First-principles data

| compound | symmetry | method | Poisson's ratio (Hill average) | longitudinal speed of sound in a polycrystal [km/s] | transverse speed of sound in a polycrystal [km/s] | elastic Debye temperature [K] |
|---|---|---|---|---|---|---|
| cubic Mo$_{6}$PtIr | Pm$\bar{3}$ | DFT (PBEsol) | 0.349 | 5.714 | 2.753 | 372.3 |
| cubic Mo$_{3}$Ni | Pm$\bar{3}$n | SOGGA | 0.309 | 6.532 | 3.434 | 474.4 |
| monoclinic Mg$_{5}$TaO$_{6}$ | C2/m | DFT (PBEsol) | 0.373 | 5.863 | 2.639 | 413.7 |
| orthorhombic LaY$_{2}$Cd | Pmm2 | DFT (r2SCAN) | 0.293 | 3.350 | 1.811 | 192.3 |
| cubic Cs$_{2}$CaCdBr$_{6}$ | Fm$\bar{3}$m | DFT (PBEsol) | 0.295 | 3.108 | 1.675 | 171.1 |
| A15 Mo3Sn | Pm-3n | DFT (r2SCAN) | 0.292 | 6.110 | 3.312 | 431.6 |
| hexagonal Ca$_{2}$PdAuP$_{2}$ | P$\bar{6}$m2 | DFT (PBEsol) | 0.303 | 4.649 | 2.469 | 303.3 |
| MgYPt4 | F-43m | DFT (PBEsol) | 0.316 | 4.492 | 2.330 | 298.5 |